a-InGaZnO₄, Zn atom (bonded to 4 O; 3.82 Å from the defect) at an O vacancy (charge 0; the missing O was bonded to 1 In, 1 Ga and 2 Zn; nearest metals Ga at 1.5 Å, Zn at 1.7 Å, In at 2.3 Å, Zn at 2.6 Å and Zn at 3.3 Å)
functional: LAK on r2SCAN geometries
remark: such values missed their lab check; a learned potential made the glass
C_Q(⁶⁷Zn): 23.2 MHz